Calculated properties

a stack of amorphous Ta2O5 between TiN(001) electrodes with 5.2 more O per nm², interface 1
functional: LAK
remark: one small model of the interface; the same calculation in HSE06 failed its lab check
electron injection barrier from the gate Fermi level into the oxide conduction band: 1.17 eV

a stack of amorphous HfO2 between W(110) electrodes, interface 1
functional: HSE06
remark: one small model of the interface; this method failed its lab check
electron injection barrier from the gate Fermi level into the oxide conduction band: 1.60 eV